Simulation summary

According to DFT (PBEsol), HfTi3O8 [P-4m2] (+0.5% biaxial strain in the (100) plane) has a lattice constant c of 9.841 Å, a density of 5.181 g/cm³, a mean distance to the nearest neighbour of 1.962 Å, a shortest distance from Hf to its first shell of neighbours of 1.996 Å, a longest distance from Hf to its first shell of neighbours of 2.167 Å and a strain normal to the (100) plane of -0.395 %.